DFT results

An O atom (bonded to 1 In, 1 Ga and 1 Zn; 2.25 Å from the defect) at interstitial H (charge +1; as a hydroxyl; nearest metals Ga at 2.4 Å, In at 2.6 Å, Zn at 2.7 Å, Ga at 2.9 Å and Zn at 3.4 Å) in InGaZnO$_4$ (amorphous, low density, 5.24 g/cm³) was studied in LAK on r2SCAN geometries (remark: such values missed their lab check; a learned potential made the glass), where its quadrupole coupling C_Q of ¹⁷O equals 4.81 MHz.

Within HSE06 on r2SCAN geometries, an O atom (bonded to 3 Ga; 3.17 Å from the defect) at an O vacancy (charge +2; the missing O was bonded to 3 Ga; nearest metals Ga at 2.4 Å, Ga at 2.7 Å, Ga at 2.8 Å, Ga at 3.0 Å and Ga at 3.0 Å) in amorphous-phase Ga$_2$O$_3$ (remark: such values missed their lab check; a learned potential made the glass) is found to have a quadrupole coupling C_Q of ¹⁷O of 5.75 MHz.

Within r2SCAN, an O atom (bonded to 3 Ga; 3.29 Å from the defect) at interstitial H (charge +1; as a hydroxyl; nearest metals Ga at 2.5 Å, Ga at 2.6 Å, In at 2.8 Å, Ga at 2.8 Å and In at 2.9 Å) in indium gallium oxide (amorphous, 1 In per 5 Ga) (remark: such values missed their lab check; a learned potential made the glass) is found to have a quadrupole coupling C_Q of ¹⁷O of 5.48 MHz and a field-gradient asymmetry η of 0.53.

An O atom (bonded to 2 Ga and 1 Zn; to 2 Ga and 2 Zn without the defect; 2.67 Å from the defect) at an O vacancy holding two H (charge 0; as two H on metals; the missing O was bonded to 2 Ga and 1 Zn; nearest metals Ga at 1.7 Å, Zn at 2.6 Å, Ga at 2.6 Å, Ga at 3.1 Å and Ga at 3.1 Å) in amorphous In-Ga-Zn oxide (In:Ga:Zn = 1:2:1) was studied in HSE06 on r2SCAN geometries (remark: such values missed their lab check; a learned potential made the glass; includes a lasting rearrangement of the glass), where its quadrupole coupling C_Q of ¹⁷O equals -4.38 MHz.

Within r2SCAN, an O atom (bonded to 1 Ga and 2 Zn; 3.20 Å from the defect) at interstitial H (charge -1; as a hydroxyl; nearest metals Zn at 2.3 Å, Zn at 2.4 Å, In at 2.4 Å, Zn at 2.5 Å and Ga at 3.3 Å) in amorphous In-Ga-Zn oxide (In:Ga:Zn = 2:1:2) (remark: such values missed their lab check; a learned potential made the glass; it may ionize in a larger cell; metals trap two of the electrons, and in HSE06 such forms are almost never as stable as charge +1) is found to have a quadrupole coupling C_Q of ¹⁷O of 4.82 MHz and a field-gradient asymmetry η of 0.44.

Within LAK on r2SCAN geometries, an O atom (bonded to 4 Zn; 2.72 Å from the defect) at interstitial H (charge -1; as H on metal; nearest metals Zn at 1.6 Å, In at 1.9 Å, Zn at 2.2 Å, In at 3.2 Å and In at 3.2 Å) in indium zinc oxide (amorphous, 1 In per 1 Zn) (remark: such values missed their lab check; a learned potential made the glass; usually not the lowest form at this charge) is found to have a quadrupole coupling C_Q of ¹⁷O of 2.63 MHz.

Within LAK on r2SCAN geometries, an O atom (neighbours In at 2.08 Å (which has 6 O), In at 2.10 Å (5 O), In at 2.23 Å (3 O); 2.43 Å from the defect) at an O vacancy with one H 3.1 Å away (charge -1; as H on metal; the missing O was bonded to 3 In; the metals nearest to the vacant site are In at 1.5 Å, In at 2.1 Å, In at 2.4 Å, Zn at 2.4 Å and In at 3.6 Å) in indium zinc oxide (amorphous, 2 In per 1 Zn) (remark: such values missed their lab check; a learned potential made the glass; it may ionize in a larger cell; metals trap two of the electrons, and in HSE06 such forms are almost never as stable as charge +1; includes a lasting rearrangement of the glass) is found to have a quadrupole coupling C_Q of ¹⁷O of 4.79 MHz and a field-gradient asymmetry η of 0.28.

Within r2SCAN with semicore states, an O atom (bonded to 3 Ga at 1.83 to 2.08 Å) in gallium zinc oxide (amorphous, 1 Ga per 1 Zn) (sample 8, generated by quenching, no defect introduced) (remark: such values missed their lab check; a learned potential made the glass) is found to have a quadrupole coupling C_Q of ¹⁷O of 4.49 MHz.

An O atom (bonded to 1 In, 1 Ga and 1 Zn; 3.67 Å from the defect) at an O vacancy (charge +2; the missing O was bonded to 3 In and 1 Zn; nearest metals Zn at 2.4 Å, In at 2.4 Å, In at 2.5 Å, In at 2.7 Å and In at 2.9 Å) in amorphous indium gallium zinc oxide with an atomic ratio of In:Ga:Zn = 1:3:6 was studied in HSE06 on r2SCAN geometries (remark: such values missed their lab check; a learned potential made the glass; includes a lasting rearrangement of the glass), where its quadrupole coupling C_Q of ¹⁷O equals 5.16 MHz.

An O atom (bonded to 3 Ga at 1.84 to 1.92 Å) in gallium zinc oxide (amorphous, 5 Ga per 1 Zn) (sample 8, generated by quenching, no defect introduced) was studied in r2SCAN with semicore states (remark: such values missed their lab check; a learned potential made the glass), where its quadrupole coupling C_Q of ¹⁷O equals 5.18 MHz.

Within r2SCAN with semicore states, an O atom (bonded to 2 In and 1 Ga at 1.85 to 2.19 Å) in amorphous indium gallium zinc oxide with an atomic ratio of In:Ga:Zn = 2:3:1 (sample 3, generated by quenching, no defect introduced) (remark: such values missed their lab check; a learned potential made the glass) is found to have a quadrupole coupling C_Q of ¹⁷O of 5.84 MHz.

Within r2SCAN, an O atom (bonded to 3 In; to 4 In without the defect; 2.51 Å from the defect) at an O vacancy holding one H (charge -1; as H on metal; the missing O was bonded to 2 In and 1 Ga; nearest metals Ga at 1.8 Å, In at 2.0 Å, In at 2.4 Å, In at 3.4 Å and In at 3.5 Å) in amorphous In-Ga oxide (In:Ga = 2:1) (remark: such values missed their lab check; a learned potential made the glass; it may ionize in a larger cell; metals trap two of the electrons, and in HSE06 such forms are almost never as stable as charge +1; includes a lasting rearrangement of the glass) is found to have a quadrupole coupling C_Q of ¹⁷O of 5.15 MHz and a field-gradient asymmetry η of 0.54.

An O atom (bonded to 1 In and 2 Zn; 3.95 Å from the defect) at an O vacancy holding two H (charge 0; as one H on metal and a hydroxyl; the missing O was bonded to 2 In and 1 Ga; nearest metals Ga at 1.9 Å, In at 2.3 Å, In at 2.5 Å, Zn at 3.2 Å and Zn at 3.8 Å) in amorphous indium gallium zinc oxide with an atomic ratio of In:Ga:Zn = 5:1:6 was studied in LAK on r2SCAN geometries (remark: such values missed their lab check; a learned potential made the glass; it may ionize in a larger cell; the sign means little, as η is near 1), where its quadrupole coupling C_Q of ¹⁷O equals -3.72 MHz.

An O atom (bonded to 1 In, 1 Ga and 2 Zn; 1.98 Å from the defect) at an O vacancy (charge +2; the missing O was bonded to 2 In and 2 Zn; nearest metals Zn at 1.8 Å, Zn at 2.0 Å, In at 2.4 Å, In at 2.4 Å and Ga at 3.1 Å) in amorphous indium gallium zinc oxide with an atomic ratio of In:Ga:Zn = 5:1:3 was studied in LAK on r2SCAN geometries (remark: such values missed their lab check; a learned potential made the glass; includes a lasting rearrangement of the glass), where its quadrupole coupling C_Q of ¹⁷O equals -1.84 MHz.

Within LAK on r2SCAN geometries, an O atom (bonded to 1 In and 2 Ga; to 2 In and 2 Ga without the defect; 1.93 Å from the defect) at an O vacancy (charge +2; the missing O was bonded to 3 In and 1 Ga; nearest metals In at 2.4 Å, In at 2.4 Å, Ga at 2.5 Å, In at 2.6 Å and Ga at 3.1 Å) in indium gallium oxide (amorphous, 1 In per 1 Ga) (remark: such values missed their lab check; a learned potential made the glass; includes a lasting rearrangement of the glass) is found to have a quadrupole coupling C_Q of ¹⁷O of 4.12 MHz.

Within HSE06 on r2SCAN geometries, an O atom (bonded to 3 In and 1 Zn; 3.96 Å from the defect) at interstitial H (charge +1; as a hydroxyl; nearest metals Zn at 2.4 Å, In at 2.5 Å, Zn at 2.7 Å, In at 2.8 Å and Ga at 2.8 Å) in amorphous indium gallium zinc oxide with an atomic ratio of In:Ga:Zn = 3:1:2 (remark: such values missed their lab check; a learned potential made the glass) is found to have a quadrupole coupling C_Q of ¹⁷O of 2.32 MHz.

An O atom (bonded to 1 Ga and 2 Zn; 3.14 Å from the defect) at interstitial H (charge -1; as H on metal; nearest metals Zn at 1.8 Å, In at 2.0 Å, Zn at 2.0 Å, Ga at 3.1 Å and Zn at 3.6 Å) in amorphous In-Ga-Zn oxide (In:Ga:Zn = 1:3:2) was studied in HSE06 on r2SCAN geometries (remark: such values missed their lab check; a learned potential made the glass; usually not the lowest form at this charge; includes a lasting rearrangement of the glass), where its quadrupole coupling C_Q of ¹⁷O equals 5.26 MHz.

An O atom (bonded to 3 In and 1 Zn; 3.19 Å from the defect) at an O vacancy holding one H (charge -1; as H on metal; the missing O was bonded to 1 In, 1 Ga and 1 Zn; nearest metals Zn at 1.9 Å, Ga at 1.9 Å, In at 2.2 Å, Ga at 3.2 Å and In at 3.7 Å) in amorphous indium gallium zinc oxide with an atomic ratio of In:Ga:Zn = 3:2:1 was studied in HSE06 on r2SCAN geometries (remark: such values missed their lab check; a learned potential made the glass; metals trap two of the electrons, and in HSE06 such forms are almost never as stable as charge +1), where its quadrupole coupling C_Q of ¹⁷O equals 2.73 MHz.

An O atom (bonded to 2 In and 2 Ga at 1.89 to 2.31 Å) in amorphous indium gallium zinc oxide with an atomic ratio of In:Ga:Zn = 3:1:1 (sample 8, generated by quenching, no defect introduced) was studied in r2SCAN with semicore states (remark: such values missed their lab check; a learned potential made the glass), where its quadrupole coupling C_Q of ¹⁷O equals 1.74 MHz.

Within LAK on r2SCAN geometries, an O atom (bonded to 4 In; 3.28 Å from the defect) at interstitial H (charge +1; as a hydroxyl; nearest metals In at 2.4 Å, In at 2.4 Å, In at 2.5 Å, In at 2.7 Å and In at 3.5 Å) in amorphous In2O3 (remark: such values missed their lab check; a learned potential made the glass; the structure isn't a minimum in HSE06) is found to have a quadrupole coupling C_Q of ¹⁷O of 1.91 MHz.

An O atom (bonded to 3 In and 1 Ga at 1.88 to 2.63 Å) in amorphous indium gallium zinc oxide with an atomic ratio of In:Ga:Zn = 4:1:1 (sample 5, generated by quenching, no defect introduced) was studied in r2SCAN with semicore states (remark: such values missed their lab check; a learned potential made the glass), where its quadrupole coupling C_Q of ¹⁷O equals 4.39 MHz.

Within LAK on r2SCAN geometries, an O atom (bonded to 3 In; 3.34 Å from the defect) at interstitial H (charge +1; as a hydroxyl; nearest metals In at 2.6 Å, In at 2.7 Å, In at 2.8 Å, In at 2.9 Å and In at 3.0 Å) in indium zinc oxide (amorphous, 5 In per 1 Zn) (remark: such values missed their lab check; a learned potential made the glass) is found to have a quadrupole coupling C_Q of ¹⁷O of 5.30 MHz.

Within LAK on r2SCAN geometries, an O atom (bonded to 1 In and 2 Zn; 3.14 Å from the defect) at an O vacancy (charge 0; the missing O was bonded to 1 In and 2 Zn; nearest metals Zn at 1.6 Å, Zn at 1.6 Å, In at 1.9 Å, Zn at 3.3 Å and Zn at 3.4 Å) in indium zinc oxide (amorphous, 1 In per 2 Zn) (remark: such values missed their lab check; a learned potential made the glass) is found to have a quadrupole coupling C_Q of ¹⁷O of 5.12 MHz.

Within HSE06 on r2SCAN geometries, an O atom (bonded to 3 In and 1 Zn; 3.54 Å from the defect) at interstitial H (charge +1; as a hydroxyl; nearest metals Zn at 2.4 Å, Zn at 2.5 Å, Zn at 2.5 Å, Zn at 2.6 Å and In at 2.7 Å) in indium zinc oxide (amorphous, 1 In per 5 Zn) (remark: such values missed their lab check; a learned potential made the glass) is found to have a quadrupole coupling C_Q of ¹⁷O of 2.76 MHz.